Q: What does r²SCAN give for a bismuth-for-scandium substitution (next to 3 Si and 3 Te) in rhombohedral Sc₈Si₃Te₄Se (space group R3̄m) (substituted fraction x = 1/16)?
A: The a-axis lattice constant is 8.031 Å, the cell parameter along the c axis is 20.18 Å, the ⟨dNN⟩ (dopant site, 6-fold coordination) is 3.028 Å and the ΔV_atom/V_atom is 1.891 %.

Q: What does r²SCAN give for a boron-for-carbon substitution (site 1 of 3) in orthorhombic Si₄C₃Ge (space group Pmn2₁) (substituted fraction x = 1/12)?
A: The a-axis lattice constant is 3.212 Å, the b-axis lattice constant is 5.779 Å, the cell parameter along the c axis is 10.91 Å, the ⟨dNN⟩ (dopant site, 4-fold coordination) is 1.942 Å and the ΔV_atom/V_atom is 1.063 %.

Q: What does r²SCAN give for SnSSe (space group R3m)?
A: The a-axis lattice constant is 7.572 Å and the cell parameter along the c axis is 18.47 Å.

Task: estimate the r²SCAN result for hexagonal Mg₁₅Sb (space group P6̄m2).
Answer: a-axis lattice constant 6.373 Å and cell parameter along the c axis 10.28 Å